pair of neutral Sb and Lu atoms in vacuum, lowest state found, referenced to the free atoms; scalar-relativistic PBE0 (remark: not checked against measurements); E$_{int}$ at R = 0.9 Å 432.4 eV; E$_{int}$ at R = 1 Å 275.2 eV; E$_{int}$ at R = 1.1 Å 180.3 eV; E$_{int}$ at R = 1.2 Å 119.6 eV; E$_{int}$ at R = 1.3 Å 79.67 eV; E$_{int}$ at R = 1.4 Å 53.03 eV
pair of neutral Zn and W atoms in vacuum, lowest state found, referenced to the free atoms; scalar-relativistic Hartree-Fock (remark: not checked against measurements); E$_{int}$ at R = 0.35 Å 7796.1 eV; E$_{int}$ at R = 0.4 Å 5256.7 eV; E$_{int}$ at R = 0.45 Å 3676.5 eV; E$_{int}$ at R = 0.5 Å 2640.7 eV; E$_{int}$ at R = 0.6 Å 1409.3 eV; E$_{int}$ at R = 0.7 Å 764.7 eV
pair of neutral La and Hf atoms in vacuum, lowest state found, referenced to the free atoms; scalar-relativistic Hartree-Fock (remark: not checked against measurements); E$_{int}$ at R = 0.9 Å 489.2 eV; E$_{int}$ at R = 1 Å 313.6 eV
pair of neutral F and Kr atoms in vacuum, lowest state found, referenced to the free atoms; scalar-relativistic r2SCAN (remark: not checked against measurements); E$_{int}$ at R = 0.45 Å 912.6 eV; E$_{int}$ at R = 0.5 Å 679.0 eV; E$_{int}$ at R = 0.6 Å 397.0 eV; E$_{int}$ at R = 0.7 Å 235.6 eV; E$_{int}$ at R = 0.8 Å 138.3 eV; E$_{int}$ at R = 0.9 Å 81.62 eV
pair of neutral Cl and V atoms in vacuum, lowest state found, referenced to the free atoms; scalar-relativistic ωB97M-V (remark: not checked against measurements); E$_{int}$ at R = 0.5 Å 832.4 eV; E$_{int}$ at R = 0.6 Å 495.0 eV; E$_{int}$ at R = 0.7 Å 304.8 eV; E$_{int}$ at R = 0.8 Å 183.3 eV; E$_{int}$ at R = 0.9 Å 111.0 eV; E$_{int}$ at R = 1 Å 69.82 eV
pair of neutral Al and Te atoms in vacuum, lowest state found, referenced to the free atoms; scalar-relativistic PBE0 (remark: not checked against measurements); E$_{int}$ at R = 0.5 Å 1276.4 eV; E$_{int}$ at R = 0.6 Å 753.5 eV; E$_{int}$ at R = 0.7 Å 465.9 eV; E$_{int}$ at R = 0.8 Å 285.5 eV; E$_{int}$ at R = 0.9 Å 177.7 eV; E$_{int}$ at R = 1 Å 114.2 eV
pair of neutral Hg and Pb atoms in vacuum, lowest state found, referenced to the free atoms; scalar-relativistic Hartree-Fock (remark: not checked against measurements; lacks spin-orbit coupling, which matters here); E$_{int}$ at R = 2 Å 6.737 eV; E$_{int}$ at R = 2.2 Å 2.943 eV; E$_{int}$ at R = 2.4 Å 1.230 eV; E$_{int}$ at R = 2.6 Å 0.463 eV; E$_{int}$ at R = 2.8 Å 0.131 eV
pair of neutral Na and Cr atoms in vacuum, lowest state found, referenced to the free atoms; scalar-relativistic ωB97M-V (remark: not checked against measurements); E$_{int}$ at R = 0.15 Å 9249.4 eV; E$_{int}$ at R = 0.2 Å 5273.2 eV; E$_{int}$ at R = 0.25 Å 3301.8 eV; E$_{int}$ at R = 0.3 Å 2232.4 eV; E$_{int}$ at R = 0.35 Å 1571.3 eV; E$_{int}$ at R = 0.4 Å 1091.0 eV
pair of neutral K and Bi atoms in vacuum, lowest state found, referenced to the free atoms; scalar-relativistic LDA (remark: not checked against measurements); E$_{int}$ at R = 0.3 Å 9040.6 eV; E$_{int}$ at R = 0.35 Å 6095.6 eV; E$_{int}$ at R = 0.4 Å 4220.1 eV; E$_{int}$ at R = 0.45 Å 2999.5 eV; E$_{int}$ at R = 0.5 Å 2195.3 eV; E$_{int}$ at R = 0.6 Å 1256.7 eV
pair of neutral Ag and Lu atoms in vacuum, lowest state found, referenced to the free atoms; scalar-relativistic MP2 (remark: not checked against measurements); E$_{int}$ at R = 0.45 Å 5221.4 eV; E$_{int}$ at R = 0.9 Å 379.0 eV; E$_{int}$ at R = 1 Å 229.7 eV; E$_{int}$ at R = 1.1 Å 142.8 eV; E$_{int}$ at R = 1.2 Å 90.18 eV; E$_{int}$ at R = 1.3 Å 57.61 eV
pair of neutral Mg and As atoms in vacuum, lowest state found, referenced to the free atoms; scalar-relativistic LDA (remark: not checked against measurements); E$_{int}$ at R = 1.8 Å 1.895 eV; E$_{int}$ at R = 2 Å -0.131 eV; E$_{int}$ at R = 2.2 Å -0.912 eV; E$_{int}$ at R = 2.4 Å -1.048 eV
an isolated pair of neutral Al atoms, lowest electronic state found, relative to the separate atoms; scalar-relativistic LDA (remark: not checked against measurements); E$_{int}$ at R = 0.8 Å 103.8 eV; E$_{int}$ at R = 0.9 Å 67.22 eV; E$_{int}$ at R = 1 Å 45.67 eV; E$_{int}$ at R = 1.1 Å 32.21 eV; E$_{int}$ at R = 1.2 Å 23.25 eV; E$_{int}$ at R = 1.3 Å 16.75 eV
an isolated pair of neutral Ne and Al atoms, lowest electronic state found, relative to the separate atoms; scalar-relativistic CCSD(T) (remark: not checked against measurements); E$_{int}$ at R = 0.9 Å 51.99 eV; E$_{int}$ at R = 1 Å 30.99 eV; E$_{int}$ at R = 1.1 Å 18.84 eV; E$_{int}$ at R = 1.2 Å 11.75 eV; E$_{int}$ at R = 1.3 Å 7.567 eV; E$_{int}$ at R = 1.4 Å 5.052 eV
pair of neutral Ir and Pb atoms in vacuum, lowest state found, referenced to the free atoms; scalar-relativistic PBE0 (remark: not checked against measurements; lacks spin-orbit coupling, which matters here); E$_{int}$ at R = 2 Å 0.481 eV; E$_{int}$ at R = 2.2 Å -2.547 eV; E$_{int}$ at R = 2.4 Å -3.348 eV
pair of neutral Rb and Rh atoms in vacuum, lowest state found, referenced to the free atoms; scalar-relativistic ωB97M-V (remark: not checked against measurements); E$_{int}$ at R = 0.7 Å 816.6 eV; E$_{int}$ at R = 0.8 Å 503.0 eV; E$_{int}$ at R = 0.9 Å 307.6 eV; E$_{int}$ at R = 1 Å 187.8 eV; E$_{int}$ at R = 1.1 Å 116.0 eV; E$_{int}$ at R = 1.2 Å 72.35 eV
pair of neutral Kr and La atoms in vacuum, lowest state found, referenced to the free atoms; scalar-relativistic r2SCAN (remark: not checked against measurements); E$_{int}$ at R = 0.8 Å 591.0 eV; E$_{int}$ at R = 0.9 Å 378.7 eV; E$_{int}$ at R = 1 Å 254.6 eV
pair of neutral H atoms in vacuum, lowest state found, referenced to the free atoms; scalar-relativistic LDA (remark: not checked against measurements); E$_{int}$ at R = 0.05 Å 237.7 eV; E$_{int}$ at R = 0.07 Å 156.0 eV; E$_{int}$ at R = 0.1 Å 95.37 eV; E$_{int}$ at R = 0.125 Å 67.62 eV; E$_{int}$ at R = 0.15 Å 49.54 eV; E$_{int}$ at R = 0.2 Å 27.88 eV
pair of neutral Kr and Cd atoms in vacuum, lowest state found, referenced to the free atoms; scalar-relativistic MP2 (remark: not checked against measurements); E$_{int}$ at R = 1.6 Å 19.50 eV; E$_{int}$ at R = 1.8 Å 9.784 eV; E$_{int}$ at R = 2 Å 5.111 eV; E$_{int}$ at R = 2.2 Å 2.770 eV; E$_{int}$ at R = 2.4 Å 1.535 eV; E$_{int}$ at R = 2.6 Å 0.852 eV
pair of neutral Be and Rb atoms in vacuum, lowest state found, referenced to the free atoms; scalar-relativistic Hartree-Fock (remark: not checked against measurements); E$_{int}$ at R = 2.4 Å 1.539 eV; E$_{int}$ at R = 2.6 Å 1.054 eV; E$_{int}$ at R = 2.8 Å 0.678 eV; E$_{int}$ at R = 3 Å 0.378 eV
pair of neutral Re atoms in vacuum, lowest state found, referenced to the free atoms; scalar-relativistic LDA (remark: not checked against measurements); E$_{int}$ at R = 1 Å 272.1 eV
pair of neutral Ne and Cr atoms in vacuum, lowest state found, referenced to the free atoms; scalar-relativistic r2SCAN (remark: not checked against measurements); E$_{int}$ at R = 0.125 Å 11701.3 eV; E$_{int}$ at R = 0.15 Å 8488.6 eV; E$_{int}$ at R = 0.2 Å 4844.0 eV; E$_{int}$ at R = 0.25 Å 3017.8 eV; E$_{int}$ at R = 0.3 Å 2024.2 eV; E$_{int}$ at R = 0.35 Å 1429.9 eV
pair of neutral Li and Sr atoms in vacuum, lowest state found, referenced to the free atoms; scalar-relativistic MP2 (remark: not checked against measurements); E$_{int}$ at R = 0.8 Å 76.39 eV; E$_{int}$ at R = 0.9 Å 52.88 eV; E$_{int}$ at R = 1 Å 37.05 eV; E$_{int}$ at R = 1.1 Å 26.14 eV; E$_{int}$ at R = 1.2 Å 18.65 eV; E$_{int}$ at R = 1.8 Å 4.006 eV
an isolated pair of neutral Li and Bi atoms, lowest electronic state found, relative to the separate atoms; scalar-relativistic PBE0 (remark: not checked against measurements; lacks spin-orbit coupling, which matters here); E$_{int}$ at R = 2.2 Å -0.782 eV; E$_{int}$ at R = 2.4 Å -1.262 eV
pair of neutral Be and Hg atoms in vacuum, lowest state found, referenced to the free atoms; scalar-relativistic PBE0 (remark: not checked against measurements); E$_{int}$ at R = 1.6 Å 4.586 eV; E$_{int}$ at R = 1.8 Å 2.059 eV; E$_{int}$ at R = 2 Å 0.848 eV; E$_{int}$ at R = 2.2 Å 0.284 eV; E$_{int}$ at R = 2.4 Å 0.034 eV; E$_{int}$ at R = 2.6 Å -0.066 eV